DFT results

We ran TPSS on Hf$_{3}$Zr$_{2}$MnGaSb$_{2}$ in Amm2 (non-spin-polarized) and found that its density of states within about 0.4 eV of the Fermi level is 0.922 states/eV per atom.
When Cr$_{5}$B$_{3}$ in I4/mcm (pressurized to 6 GPa) is calculated with DFT-r2SCAN, the density of states within about 0.4 eV of the Fermi level is 0.728 states/eV per atom.
We ran DFT-PBEsol on Sr$_{2}$CaLaNi$_{8}$ in R3m (pressurized to 4 GPa) and found that its density of states within about 0.4 eV of the Fermi level is 0.711 states/eV per atom.
We ran r2SCAN+D3(BJ) on W$_{2}$VS$_{4}$Se$_{2}$ in P3m1 (opposite spins on successive (10$\bar{1}$0) layers) and found that its density of states within about 0.4 eV of the Fermi level is 0.183 states/eV per atom and its largest spin moment on one atom is 0.460 μB.
We ran DFT (LDA) on MnGa$_{2}$SbO$_{8}$ in Cmmm and found that its density of states within about 0.4 eV of the Fermi level is 0.268 states/eV per atom, its spin polarisation near the Fermi level is 64.25 % and its largest spin moment on one atom is 2.046 μB.
We ran DFT-r2SCAN on FeCuGe in Cmcm (at the lattice parameters of FeCuSi) and found that its density of states within about 0.4 eV of the Fermi level is 0.434 states/eV per atom and its largest spin moment on one atom is 2.454 μB.
When FeF2 in I4/mmm is calculated with PBEsol+SOC, the density of states within about 0.4 eV of the Fermi level is 0.922 states/eV per atom, the largest spin moment on one atom is 3.639 μB and the largest orbital moment on one atom, in size is 0.094 μB. When FeF2 (P42/mnm) is measured, the ordered moment is 4 μB (for Fe, 23 K).
We ran TM on Mg4Ag2Au4InGa in P2/m and found that its density of states within about 0.4 eV of the Fermi level is 0.255 states/eV per atom.
When Ge6Si5C3 in Cm (at 8 GPa) is calculated with GFN1-xTB (tight binding), the density of states within about 0.4 eV of the Fermi level is 0.098 states/eV per atom.
When TaCu$_{6}$Al$_{5}$ in Cmmm (+2.4% isotropic strain within the (001) plane) is calculated with DFT-PBEsol, the density of states within about 0.4 eV of the Fermi level is 0.406 states/eV per atom, the energy relative to the unstrained cell is 2.909 meV/atom and the mean in-plane stress, positive in tension is 1.401 GPa.
When FePbGe in Pbcm is calculated with DFT-r2SCAN, the density of states within about 0.4 eV of the Fermi level is 0.641 states/eV per atom, the spin polarisation near the Fermi level is -32.04 % and the largest spin moment on one atom is 2.701 μB.
We ran N12 on EuHg in Pm$\bar{3}$m and found that its density of states within about 0.4 eV of the Fermi level is 1.929 states/eV per atom, its spin polarisation near the Fermi level is 70.37 % and its largest spin moment on one atom is 6.670 μB.
We ran vdW-DF on Fe$_{3}$N$_{2}$ in I4/mmm (non-spin-polarized) and found that its density of states within about 0.4 eV of the Fermi level is 1.617 states/eV per atom.
When Ag12In3Au in Fmm2 is calculated with N12 (remark: doubtful: the average over energy may be far from the value at the Fermi level itself, and can even change the other way), the density of states within about 0.4 eV of the Fermi level is 0.289 states/eV per atom.
When FePd$_{2}$Au in P4/mmm (magnetic moments in a 120° spiral) is calculated with DFT-PBEsol, the density of states within about 0.4 eV of the Fermi level is 0.848 states/eV per atom, the largest spin moment on one atom is 3.021 μB and the energy relative to the parallel start is 94.43 meV per Fe atom.
When HfSnSe2Te2 in Pm (-3% biaxial strain in the (001) plane) is calculated with SCAN, the density of states within about 0.4 eV of the Fermi level is 0.251 states/eV per atom.
When In$_{2}$BiS$_{4}$ in Imma is calculated with DFT-PBEsol (remark: doubtful: the average over energy may be far from the value at the Fermi level itself, and can even change the other way), the density of states within about 0.4 eV of the Fermi level is 0.257 states/eV per atom.
We ran DFT-PBEsol on ordered ZrTe$_{0.5}$Se$_{0.5}$ in Amm2 and found that its density of states within about 0.4 eV of the Fermi level is 0.407 states/eV per atom and its energy relative to the Pmc21 order is -48.88 meV/atom.
When Fe$_{3}$Co$_{2}$Ni$_{7}$ in C2 (+2% isotropic strain within the (001) plane) is calculated with mBEEF, the density of states within about 0.4 eV of the Fermi level is 0.539 states/eV per atom, the spin polarisation near the Fermi level is -45.96 % and the largest spin moment on one atom is 3.081 μB.
When ordered Ta$_{0.5}$Nb$_{0.5}$Co$_{2}$ in P$\bar{3}$m1 is calculated with DFT-HSE06, the density of states within about 0.4 eV of the Fermi level is 0.430 states/eV per atom, the spin polarisation near the Fermi level is 9.16 % and the largest spin moment on one atom is 2.204 μB.
When PbRuO$_{3}$ in P6$_{3}$/mmc (at the lattice parameters of BaRuO$_{3}$) is calculated with DFT-r2SCAN, the density of states within about 0.4 eV of the Fermi level is 0.288 states/eV per atom, the spin polarisation near the Fermi level is -74.93 % and the largest spin moment on one atom is 1.428 μB.
We ran WC on Ag3AsO4 in P-43n (-1% biaxial strain in the (001) plane) and found that its density of states within about 0.4 eV of the Fermi level is 0.305 states/eV per atom.
We ran rev-vdW-DF2 on WMo$_{2}$O$_{8}$ in P$\bar{3}$m1 (+3% (001) biaxial strain, out-of-plane dimension fixed) and found that its density of states within about 0.4 eV of the Fermi level is 0.318 states/eV per atom and its mean in-plane stress, positive in tension is 5.287 GPa.
We ran SCAN on Ni2Pd4Cu3In3 in P3m1 (remark: doubtful: the average over energy may be far from the value at the Fermi level itself, and can even change the other way) and found that its density of states within about 0.4 eV of the Fermi level is 0.523 states/eV per atom.